DFT results

At the PET-OMat-S (machine-learned potential) level, a neutral Cu monovacancy (V$_{\mathrm{Cu}}$) (next to 6 Cu and 8 Zr) in rhombohedral Zr$_4$RhCu$_3$ (space group R-3m) (32 atoms per supercell, pure elements as reference) shows an E$_{form}$ of 1.13 eV.

At the HSE06 level, neutral Y on the Sc site (Y$_{\mathrm{Sc}}$) (site 1 of 2) in rhombohedral Y$_2$Sc$_4$AlN$_7$ (space group R-3m) (42 atoms per supercell, pure elements as reference) (remark: doubtful: it includes the strain energy of another functional's geometry) shows an E$_{form}$ of 0.91 eV.

According to HSE06, neutral Ge on the Ni site (Ge$_{\mathrm{Ni}}$) in hexagonal SrNi$_2$Ge (space group P6$_3$/mmc) (32 atoms per supercell, pure elements as reference) (remark: doubtful: it includes the strain energy of another functional's geometry) has an E$_{form}$ of 0.18 eV.

According to PBEsol, a neutral C monovacancy (V$_{\mathrm{C}}$) (next to 2 Fe) in monoclinic Y$_2$FeC$_2$ (space group C2/m) (30 atoms per supercell, pure elements as reference) has an E$_{form}$ of 1.52 eV.